Computed values

Crystal, Symmetry, Case, Functional, Remark, Result
AuCuO4F2, -, sheet, PBE, -, mean electron effective mass 3.33 m_e
Ge2C3, R3m, on the lattice of Si2C3, rev-vdW-DF2, -, mean distance to the nearest neighbour 1.749 Å; mean distance from the Ge site to its first shell of neighbours 1.851 Å
B1-MoN, Fm-3m, -, PBEsol, -, density of states within about 0.2 eV of the Fermi level 0.796 states/eV per atom; mean Fermi velocity 6.413 10⁵ m/s
GeBiSb3Te7, P3m1, "-3.6% biaxial strain in the (0001) plane, other dimensions held", r²SCAN, -, theoretical band gap 0.00 eV
TiNbGe2, Cmmm, at 10 GPa, PBE, -, volume 15.6 Å³/atom
half-Heusler VFeSb, -, -, PBE, without LO-TO splitting, highest zone-center phonon frequency 274 cm-1
SbNbC2, -, "2D sheet, +1.2% uniaxial strain in its plane, at right angles to a shortest lattice vector", LDA, -, hole mass (harmonic mean over directions) 0.662 m_e
AgCuSn2, P3m1, on the lattice of AgCuAl2, PBEsol, -, mean distance to the nearest neighbour 2.559 Å; mean distance from the Sn site to its 12 nearest neighbours 2.841 Å
hexagonal BaVSe3, -, -1% biaxial strain in the (0001) plane, PET-OMat-S (machine-learned potential), -, "energy relative to the unstrained cell 1.403 meV/atom; mean in-plane stress, positive in tension -0.899 GPa"
SnSi2Ge3, C2221, -, revPBE, -, energy relative to the C222 order -11.35 meV/atom
WPt, Pmma, -1% biaxial strain in the (100) plane, PBE, -, volume 15.3 Å³/atom
Ge2Y2Te5, P-3m1, -, PET-OMat-S (machine-learned potential), without LO-TO splitting, highest zone-center phonon frequency 189 cm-1
Ga2AlAs3, I-4m2, -, GFN1-xTB (tight binding), -, volume 23.2 Å³/atom
InBNSb, Cm, -, optB86b-vdW, doubtful, density of states within about 0.2 eV of the Fermi level 0.179 states/eV per atom
SrCuSb, P63/mmc, -, r²SCAN, doubtful: the gap is so narrow that the bands may be crossed or inverted, theoretical band gap 0.07 eV
B5P3As2, R3m, -1.5% uniaxial strain along [0001], GFN1-xTB (tight binding), -, theoretical smallest direct gap 2.672 eV
WReSe4, -, "sheet, +1.2% biaxial strain in its plane", PET-OMAD-S (machine-learned potential), -, "energy relative to the unstrained cell 3.970 meV/atom; mean in-plane stress, positive in tension 1.646 N/m"
La2ScFeO6, R-3, at 20 GPa, mBJ, -, largest spin moment on one atom 0.896 μB
Bi2RuFeO6, R3, -0.8% uniaxial strain along [0001], PBE, -, volume 12.8 Å³/atom
SnSi4Ge5, I-4, +1.6% uniaxial strain along [001], HSE06@PBE, -, theoretical band gap 0.96 eV
Co3PdMn2, P3m1, +2.25% shear strain between [0001] and [11-20], r²SCAN, -, net magnetic moment 1.60 μB/atom
Ta2O5, Cmmm, "+3% uniaxial strain along [100], other dimensions held", PET-OMat-S (machine-learned potential), -, "energy relative to the unstrained cell 13.31 meV/atom; uniaxial stress, positive in tension 9.732 GPa"
Na5AgF6, P2/m, -, PBE, without LO-TO splitting, highest zone-center phonon frequency 351 cm-1
Y2Al5BN8, P3m1, -, PBE, -, volume 11.8 Å³/atom
In3GaSe4, I-42m, -, MACE-MPA-0 (machine-learned potential), -, formation energy -0.48 eV/atom
ScGaB2N4, P-42m, -0.8% uniaxial strain along [110], PBEsol, -, "hole mass (harmonic mean over directions) 1.208 m_e; energy relative to the unstrained cell 0.681 meV/atom; uniaxial stress, positive in tension -2.890 GPa"
Mn2Ni2N, Cmmm, at 12 GPa, r²SCAN, -, theoretical band gap 0.00 eV
K2TaBiO6, Fm-3m, -, PBEsol, -, shear modulus (Hill average) 101.4 GPa; Young's modulus (Hill average) 248.9 GPa; elastic constant C11 348.3 GPa; elastic constant C12 54.02 GPa; elastic constant C44 78.71 GPa
La4Al3FeO12, Im-3m, +1.2% biaxial strain in the (001) plane, SevenNet-0 (machine-learned potential), -, "energy relative to the unstrained cell 3.197 meV/atom; mean in-plane stress, positive in tension 3.692 GPa"
MoOsSe2Te2, P2/m, -, MACE-MPA-0 (machine-learned potential), -, volume 21.9 Å³/atom
Hg4CBr4, I4/mmm, -, LDA, doubtful: it includes the strain energy of another functional's geometry, formation energy 0.16 eV/atom
WMoCSi, P3m1, -, PBE, -, elastic Debye temperature 552.7 K